First-principles data

AuBi₂Ga (R3m); N12-SX; D(E) averaged from about 0.2 eV below to about 0.2 eV above E_F: 0.423 states/eV per atom; average Fermi velocity: 6.953 10⁵ m/s
Ca₂CuO₃ (dicalcium cuprate) (Immm), +1.5% uniaxial strain along [001], other dimensions held; LDA; D(E) averaged from about 0.2 eV below to about 0.2 eV above E_F: 0.123 states/eV per atom
BiCa₂Sb₂ (Immm), +2.4% biaxial strain in the (100) plane, other dimensions held; HSE06; D(E) averaged from about 0.2 eV below to about 0.2 eV above E_F: 0.375 states/eV per atom; strain-induced change in total energy: 10.41 meV/atom; mean in-plane stress (negative in compression): 2.117 GPa
Ag₂Ga₂La (I4/mmm); rev-vdW-DF2; D(E) averaged from about 0.2 eV below to about 0.2 eV above E_F: 0.531 states/eV per atom
BPtRh₂Sc (P4/mmm); optB88-vdW; D(E) averaged from about 0.2 eV below to about 0.2 eV above E_F: 0.062 states/eV per atom
Ge₂PbSi (Pmm2), on the lattice of SnSiGe2; GAM; D(E) averaged from about 0.2 eV below to about 0.2 eV above E_F: 0.058 states/eV per atom
AgGeSn (F4̄3m), on the lattice of SnPtGe; r2SCAN+rVV10; D(E) averaged from about 0.2 eV below to about 0.2 eV above E_F: 0.483 states/eV per atom
PtV₈ (I4/mmm); r²SCAN; D(E) averaged from about 0.2 eV below to about 0.2 eV above E_F: 0.997 states/eV per atom
PdY (Cmcm), +2.4% uniaxial strain along [010]; r²SCAN; D(E) averaged from about 0.2 eV below to about 0.2 eV above E_F: 0.681 states/eV per atom; average Fermi velocity: 4.846 10⁵ m/s; uniaxial stress σ (positive in tension): 1.649 GPa
MnPd2Cu (Fm-3m); PBEsol+SOC; D(E) averaged from about 0.2 eV below to about 0.2 eV above E_F: 0.264 states/eV per atom; largest local spin magnetic moment μ_spin: 3.875 μ_B; highest atom-resolved orbital moment m_L in absolute value: 0.012 μ_B
Sb₄SnTl₂Zn (I4̄2m); HISS; D(E) averaged from about 0.2 eV below to about 0.2 eV above E_F: 0.006 states/eV per atom
In3As2 (R-3m); LDA+SOC; D(E) averaged from about 0.2 eV below to about 0.2 eV above E_F: 0.382 states/eV per atom
Au₂HfZn (Fm3̄m); r²SCAN; D(E) averaged from about 0.2 eV below to about 0.2 eV above E_F: 0.395 states/eV per atom; average Fermi velocity: 7.622 10⁵ m/s; free-carrier plasma energy averaged over all directions: 6.147 eV; direction-averaged ρλ: 11.12 10⁻¹⁶ Ω m²
Mo₄W₅ (I4/mmm), -3% biaxial strain in the (100) plane; mBEEF; D(E) averaged from about 0.2 eV below to about 0.2 eV above E_F: 0.511 states/eV per atom
AlSnZn (P6₃mc); MS1; D(E) averaged from about 0.2 eV below to about 0.2 eV above E_F: 0.335 states/eV per atom
C₄Ti₄W (I4/m); optB88-vdW+SOC; D(E) averaged from about 0.2 eV below to about 0.2 eV above E_F: 0.432 states/eV per atom
Fe₉Ge (C2/m), at 20 GPa; LDA; D(E) averaged from about 0.2 eV below to about 0.2 eV above E_F: 0.951 states/eV per atom; electron spin polarization in an energy window around E_F: 3.24 %; largest local spin magnetic moment μ_spin: 2.225 μ_B
AsGa₂N (R3m); LDA; D(E) averaged from about 0.2 eV below to about 0.2 eV above E_F: 0.142 states/eV per atom
AuGaSrZn (R3m); revTPSS; D(E) averaged from about 0.2 eV below to about 0.2 eV above E_F: 0.590 states/eV per atom; average Fermi velocity: 5.179 10⁵ m/s
L11 CuNi; HISS; D(E) averaged from about 0.2 eV below to about 0.2 eV above E_F: 0.145 states/eV per atom; electron spin polarization in an energy window around E_F: 40.17 %; largest local spin magnetic moment μ_spin: 1.172 μ_B
Ti2AgZnGa2 (P-6m2), at 12 GPa; PBEsol; D(E) averaged from about 0.2 eV below to about 0.2 eV above E_F: 0.619 states/eV per atom
Pd₅SbSc (P4/mmm), on the lattice of ScPd5As; HSE12s+SOC; D(E) averaged from about 0.2 eV below to about 0.2 eV above E_F: 0.135 states/eV per atom
AlMgNi₂ (Fm3̄m); AM05; D(E) averaged from about 0.2 eV below to about 0.2 eV above E_F: 0.584 states/eV per atom; average Fermi velocity: 5.644 10⁵ m/s
PdTa₂ (P4/nmm); r2SCAN+rVV10; D(E) averaged from about 0.2 eV below to about 0.2 eV above E_F: 0.786 states/eV per atom